First-principles data

C3S8 (P-1), pressurized to 1 GPa by rVV10 → computed minimum direct band gap 1.425 eV
ScCo2Si2 (I4/mmm) by PET-OMat-S (machine-learned potential) → volume per atom 13.7 A^3/atom
MgMnSi (P4/nmm) by rVV10 → magnetic moment per atom 0.57 μB/atom
AgCuGa2Te3Se (P1), ordering with P1 symmetry, 50% of pairs unlike by DFT (r2SCAN) → volume per atom 27.7 A^3/atom
C8H7BrO2 (P-1), at 4 GPa by r2SCAN+D3(BJ) (remark: without LO-TO splitting) → highest-frequency Γ mode without LO–TO splitting 3246 cm-1
Nb3WSe6 (R3) by PET-OMAD-S (machine-learned potential) (remark: doubtful: it relaxed to a cell whose proportions differ from the given one's by over 8%) → incompressibility 114 GPa
Rb4Al5In (Imm2), -1% biaxial strain in the (001) plane by PBEsol+D3 → computed electronic band gap 0.00 eV
Ti3Ru2In3 (P-62m) by DFT (PBEsol) → N(E) within ~0.2 eV of EF 0.776 states/eV per atom
Fe5Pt4Ni (P4/mmm), uniaxial strain ∥ [001]: +0.75% by HSE12s → N(E) within ~0.2 eV of EF 0.400 states/eV per atom, DOS spin polarization near EF -47.10 %, largest on-site spin moment 3.551 Bohr magnetons
V2NbCu3 (P4/mmm) by TM → N(E) within ~0.2 eV of EF 1.016 states/eV per atom
Al2SnTe (I-42d) by TM → ΔHf 0.01 eV per atom
In3Al2B3P8 (P222) by DFT (r2SCAN) (remark: doubtful) → CBM effective mass 0.29 m_e
Cd5HgS3Te3 (Cm), +1.6% equibiaxial strain in (001), other strain components zero by M06-SX → computed minimum direct band gap 1.116 eV
ordered Mg0.5Cd0.5S (Pmc2_1) by SCAN → computed electronic band gap 2.67 eV
Ta2WSiC4 (P3m1), +2.25% biaxial strain in the (0001) plane, other dimensions held by MS-PBEl → computed electronic band gap 0.00 eV
Hf2MoWO10 (Pm), +1% equibiaxial strain in (001), other strain components zero by DFT (r2SCAN) → strain energy per atom 2.776 meV per atom, direction-averaged in-plane stress σip (positive for tension) 3.824 GPa
In2Al4As3P3 (P3m1), (0001) plane strained biaxially by +1.5% by DFT-LDA → mh* (harmonic average over directions) 0.218 m_e
PdCu8 (I4/mmm), uniaxial strain ∥ [001]: +1.2% by DFT (PBEsol) (remark: doubtful: the k-mesh, or the interpolation on it, may be too coarse) → N(E) within ~0.2 eV of EF 0.291 states/eV per atom
ordered In0.4Ga0.6P (Cm), uniaxial strain ∥ [010]: +2.4% by hybrid DFT (HSE06) → cell parameter a 13.15 angstrom, unit-cell edge length b 4.069 angstrom, cell parameter along the c axis 9.733 angstrom, ρ 4.360 g/cm^3, average nearest-neighbor distance 2.406 angstrom, minimum first-shell distance around P 2.359 angstrom
alpha-GeS by rev-vdW-DF2 → strong-absorption edge at α = 10 × 10⁴ cm⁻¹ 1.811 eV, optical reflectivity at a wavelength of 589 nm 45.14 %, 589 nm refractive index 4.843, 193 nm refractive index 1.137, 193 nm extinction coefficient 2.566; vs measured: refractive index = 3.267 (at 589 nm)
CeNiCd (P-62m) by hybrid DFT (HSE06) → N(E) within ~0.2 eV of EF 0.767 states/eV per atom
ScBiSb2S3Te3 (Pm) by mTASK → computed minimum direct band gap 1.284 eV
FeTlO3 (R-3) by DFT (r2SCAN) → optical reflectivity at a wavelength of 589 nm 40.30 %, 589 nm refractive index 3.035, 589 nm extinction coefficient 2.013, 193 nm refractive index 1.358
LuGeSi (Cmcm) by DFT (r2SCAN) → volume per atom 19.3 A^3/atom
CuPd6Sb2 (P-62m) by PET-OMat-S (machine-learned potential) (remark: without LO-TO splitting) → highest-frequency Γ mode without LO–TO splitting 207 cm-1
PuAl3 (Pm-3m), +4.5% equibiaxial strain in (001), other strain components zero by r2SCAN+SOC → magnetic moment per atom 0.00 μB/atom
CdHgSTe (P3m1), (11-20) plane strained biaxially by +1.5% by DFT (PBEsol) → computed electronic band gap 0.00 eV
WCrNi6 (Pmm2) by PET-OMat-S (machine-learned potential) → volume per atom 11.4 A^3/atom
Lu4SeS3 (Cmmm) by optPBE-vdW → N(E) within ~0.2 eV of EF 0.361 states/eV per atom
ordered GaAs0.5P0.5 (Pmc2_1) by PET-OMAD-S+D3(BJ) (machine-learned potential) → Debye temperature from elastic constants 351.2 K
RbKMoCl4Br2 (C2), uniaxial strain ∥ [001]: +1.2% by DFT (r2SCAN) → largest on-site spin moment 1.501 Bohr magnetons, strain energy per atom 0.214 meV per atom, longitudinal stress in uniaxial tension (+) or compression (−) 0.194 GPa
LaIr2Zn2 (I4/mmm) by N12 → C33 185.9 GPa, C44 18.83 GPa, ν (Hill average) 0.403